CuAu-I-type GaSb0.5As0.5, substitutional selenium on the antimony site (Se_Sb), 1 in every 8 substituted; PBE+D3(BJ) (remark: doubtful: it includes the strain energy of another functional's geometry); energy of substitution -0.29 eV
CaPd2Ge2 (space group I4/mmm, #139), substitutional arsenic on the germanium site (As_Ge), 1 in every 10 substituted; DFT (PBE); density of states within about 0.4 eV of the Fermi energy 0.523 states/eV per atom
antifluorite K2Se; DFT (PBE) (remark: doubtful: it includes the strain energy of another functional's geometry); enthalpy of formation -1.08 eV/atom; vs observed: formation enthalpy -395 kJ/mol, or -1.36 eV/atom (298 K)
ordered In0.5Al0.5N(11-20) slab (space group P3m1, #156), slab thickness = 8.3 Å; DFT (PBE); electron affinity χ 4.41 eV
GeSi2N4 (space group Imma, #74), neutral silicon vacancy defect (Vac_Si) (6-fold site), calculated in a cell of 28 atoms; DFT (PBEsol); mean radial shift ⟨Δr⟩ of the defect's first neighbours (negative if inward) 0.184 angstrom; max. displacement of host atoms 0.265 angstrom
ordered Sn0.5Si2.5C (space group Amm2, #38); GFN1-xTB (tight binding); G_VRH 37.83 GPa; E_VRH 102.2 GPa; highest phonon frequency at q = 0 for the cell used in the calculation 660.0 1/cm; Poisson's ratio (Voigt–Reuss–Hill average) 0.351; vL (polycrystal) 6.819 km s⁻¹; polycrystalline transverse sound velocity 3.263 km s⁻¹
chalcopyrite CuGaSe2 (space group I-42d), (110) surface, 5.9 Å film; PET-OMAD-S+D3(BJ) (machine-learned potential); surface energy γ 0.65 J/m²
TiNbRu4Al2(10-10) slab (space group R-3m, #166), slab thickness = 6.2 Å; DFT (PBEsol); density of states within about 0.2 eV of the Fermi energy 0.667 states/eV per atom
GdNiSi (space group P4/nmm, #129); DFT (PBEsol); enthalpy of formation -0.82 eV/atom
HgAs2O6(11-20) slab (space group P-31m, #162), slab thickness = 7.4 Å; HSE06@PBE; calculated VBM–CBM gap 3.58 eV
Ge3N4 (space group P31c, #159); DFT (LDA) (remark: doubtful: it includes the strain energy of another functional's geometry); enthalpy of formation -0.31 eV/atom; vs observed: Ge3N4 (phase not stated): formation enthalpy -61.9 kJ/mol (298 K)
HfSnS4 (space group P-3m1, #164), substitutional iron on the hafnium site (Fe_Hf), 1 in every 4 substituted; rev-vdW-DF2; energy of substitution 5.02 eV